Simulation summary

* WO<sub>5</sub>Te in Cc: DFT (r2SCAN) gap slope with pressure -73.9 meV/GPa, computed gap slope with log volume 3.52 eV, computed least direct gap slope with log volume 2.76 eV, hydrostatic bulk modulus 47.6 GPa
* ordered RbMg<sub>0.5</sub>Cd<sub>0.5</sub>As in P-4m2: r²SCAN+rVV10 gap slope with pressure 97.1 meV/GPa, computed gap slope with log volume -2.78 eV, computed least direct gap slope with log volume -3.26 eV, hydrostatic bulk modulus 28.6 GPa
* AlCuKF<sub>6</sub> in Pnma: DFT (r2SCAN) gap slope with pressure 18.4 meV/GPa, computed gap slope with log volume -0.99 eV, computed least direct gap slope with log volume -0.99 eV, log moment slope with log volume -0.02, hydrostatic bulk modulus 53.9 GPa
* HfLiRbF<sub>6</sub> in P-31c: DFT (r2SCAN) gap slope with pressure 111 meV/GPa, computed gap slope with log volume -2.96 eV, computed least direct gap slope with log volume -2.57 eV, hydrostatic bulk modulus 26.7 GPa